Computed values

Calculations on HfI4 adsorbed on a-SiO₂ with a surface OH coverage of 4.1 per nm² (1.45 nm² cell) with transition-state theory on r²SCAN+rVV10 (remark: not checked against measurements; one patch of a glass that a learned potential made; the reference surface relaxed to a lower form; the slab has a lower form) yield an Arrhenius desorption activation energy of the intact molecule at 250 °C of 1.27 eV, a log10 of the desorption prefactor of the molecularly adsorbed species in s⁻¹ at 250 °C of 18.6, a log10[k_des,mol (s⁻¹)] at 150 °C of 3.4, a log10[k_des,mol (s⁻¹)] at 250 °C of 6.3, a log10[k_des,mol (s⁻¹)] at 350 °C of 8.3 and a log10[k_des,mol (s⁻¹)] at 450 °C of 9.7. With transition-state theory on HSE06-D3(BJ)//r²SCAN+rVV10, we obtain for (benzene)(1,3-cyclohexadiene)ruthenium adsorbed on a-Al₂O₃ with a surface OH coverage of 7.2 per nm² (1.11 nm² cell) (remark: not checked against measurements; includes a surface proton's move; one patch of a glass that a learned potential made; the slab has a lower form) an Arrhenius desorption activation energy of the intact molecule at 250 °C of 0.98 eV, a log10[k_des,mol (s⁻¹)] at 150 °C of 5.8, a log10[k_des,mol (s⁻¹)] at 250 °C of 8.1, a log10[k_des,mol (s⁻¹)] at 350 °C of 9.6 and a log10[k_des,mol (s⁻¹)] at 450 °C of 10.7.